Computed values

r2SCAN+SOC gives Sc₂AuAl₃(10-10) (space group P6₃/mmc, no. 194) (slab thickness = 9.3 Å) a work function φ of 3.6 eV.
DFT-PBEsol predicts that ScTiAg₄ (space group P4/mmm, no. 123) has a D(E) averaged from about 0.2 eV below to about 0.2 eV above E_F of 0.457 states/eV per atom, an electron spin polarization in an energy window around E_F of 13.96 %, a Hill shear modulus of 34.95 GPa, a VRH Young's modulus of 95.45 GPa, an elastic tensor component C11 of 134.5 GPa and an elastic tensor component C12 of 128.7 GPa.
DFT-PBEsol predicts that HfTaGaC (space group P-3m1, no. 164) has an elastic tensor component C33 of 293.8 GPa, an elastic tensor component C44 of 130.5 GPa, a Voigt-Reuss-Hill Poisson ratio ν_VRH of 0.223, a longitudinal wave velocity of the polycrystalline aggregate of 5.227 km/s, a transverse elastic wave velocity in the polycrystal of 3.122 km/s and a Debye temperature from elastic constants of 418.1 K.
GFN1-xTB (tight binding) gives a neutral S vacancy (4-fold site) in Nb4GaS8 (space group F-43m) (26-atom cell) a D(E) averaged from about 0.4 eV below to about 0.4 eV above E_F of 0.921 states/eV per atom.
DFT-PBEsol gives Y₅PtTe₄ (space group I4/mmm, no. 139) (remark: doubtful) a D(E) averaged from about 0.2 eV below to about 0.2 eV above E_F of 0.580 states/eV per atom.
PET-MAD-S 1.6 (machine-learned potential) predicts that a neutral Au-on-Cu antisite in BaAu8Cu4 (space group C2/m) (26-atom cell, from the pure elements) has a formation enthalpy of -0.1 eV.
PET-OMat-S (machine-learned potential) gives Fe₆CoPt (space group P4/mmm, no. 123) a Hill shear modulus of 71.53 GPa, a VRH Young's modulus of 187.6 GPa, an elastic tensor component C11 of 281.6 GPa, an elastic tensor component C12 of 68.81 GPa, an elastic tensor component C13 of 143.9 GPa and an elastic tensor component C33 of 217.9 GPa.
DFT (r2SCAN) predicts that Nb2Pt3 (space group Immm) has a unit-cell edge length a of 2.797 Å, a unit-cell parameter b of 4.018 Å, a lattice parameter c of 14.28 Å, a theoretical density of 15.95 g/cm3, a mean distance to the closest neighbouring atom of 2.777 Å and a shortest interatomic contact of 2.772 Å.